Simulation summary

gaseous TiH2F2 by ωB97X-D3(BJ) => dipole moment 0.52 D
gaseous Gd(hmds)(C5Me5)2, from the crystal with space group P-3, 6 formula units per primitive cell, hypothetical packing copied from the La analogue by rev-vdW-DF2 => dipole moment 1.91 D, mean Gd-N bond length 2.292 Å, mean Gd-C bond length 2.715 Å
gaseous Hg(C9H18NS2)2 (C9H18NS2 has SMILES CC(C)CN(CC(C)C)C(=S)[S-]), derived from the crystal (space group C2/c, 4 formula units per primitive cell) by rev-vdW-DF2 => dipole moment 0.07 D, mean Hg-S bond length 2.596 Å
gaseous OsO3(BCl2O)Cl by ωB97X-D3(BJ) => dipole moment 1.53 D
gaseous Ta(CH3CH2O)I4 by ωB97X-D3(BJ) => dipole moment 4.28 D
gaseous RhH(SiCl3)(EtCp) by ωB97X-D3(BJ) => dipole moment 3.74 D
gaseous MoO2(CH3O)2 by ωB97X-D3(BJ) => dipole moment 3.34 D
gaseous OsO2(GeH3O)(OH) by ωB97X-D3(BJ) => dipole moment 3.17 D
gaseous Mn(C12H28NP2S2)2 (C12H28NP2S2 has SMILES CC(C)P(=S)(N=P([S-])(C(C)C)C(C)C)C(C)C), derived from the crystal (space group P1̄, 2 formula units per primitive cell) by rev-vdW-DF2 => dipole moment 0.11 D, mean Mn-S bond length 2.399 Å
gaseous SiH(N(CH2)(CH3))(N(CH3)2)2 by ωB97X-D3(BJ) => dipole moment 0.51 D
gaseous Al(OSi(OH)(OSiH3)2)(CH3)2 by ωB97X-D3(BJ) => dipole moment 2.28 D
gaseous Fe(C15H23Si2)2 (C15H23Si2 has SMILES C[Si](C)(C)c1cc([Si](C)(C)C)[c-]2ccccc12), derived from the crystal (space group P21/c, 4 formula units per primitive cell) by rev-vdW-DF2 => dipole moment 0.34 D, mean Fe-C bond length 2.074 Å
gaseous PtF4I2 by ωB97X-D3(BJ) => dipole moment 0.01 D
gaseous W(CH3)3Cl3 by ωB97X-D3(BJ) => dipole moment 2.70 D
gaseous RhH(CH3O)(hfac)(CO)2, hfac: hexafluoroacetylacetonate by ωB97X-D3(BJ) (remark: a species has a lower, rearranged form) => dipole moment 3.84 D
gaseous Pt(MeCp)HMe2, name: hydridodimethyl(methylcyclopentadienyl)platinum by ωB97M-V without VV10//ωB97X-D3(BJ) => dipole moment 2.05 D
gaseous Ta(CH3)2BrCl2 by ωB97X-D3(BJ) => dipole moment 1.35 D
gaseous MoO(CH3O)2Cl2 by ωB97X-D3(BJ) => dipole moment 2.80 D
gaseous Mo(CH2CHCH2)3(HCOO) by ωB97X-D3(BJ) => dipole moment 1.04 D
gaseous C12H37B2N5Si2 (SMILES CN(C)B(N[Si](C)(C)C)N(B(N(C)C)N(C)C)[Si](C)(C)C), derived from the crystal (space group P21/c, 4 formula units per primitive cell) by rev-vdW-DF2 => dipole moment 0.83 D, lowest harmonic wavenumber 24 cm-1, mean B-N bond length 1.453 Å, mean Si-N bond length 1.757 Å, mean Si-C bond length 1.885 Å
gaseous SnBrCl by ωB97X-D3(BJ) => dipole moment 3.17 D
gaseous Ta(NH2)3I2 by ωB97X-D3(BJ) => dipole moment 1.51 D
gaseous Fe(C8H7)(C5H5) (C8H7 has SMILES CC#Cc1ccc[cH-]1), derived from the crystal (space group P1̄, 4 formula units per primitive cell) by rev-vdW-DF2 => dipole moment 0.39 D, mean Fe-C bond length 2.034 Å
gaseous Y(C13H28N3)3 (C13H28N3 has SMILES CC(C)N=C([N-]C(C)C)N(C(C)C)C(C)C), from the crystal, s.g. P21/c, 4 f.u./primitive cell, hypothetical packing copied from the Ce compound by rev-vdW-DF2 => dipole moment 0.85 D, mean Y-N bond length 2.382 Å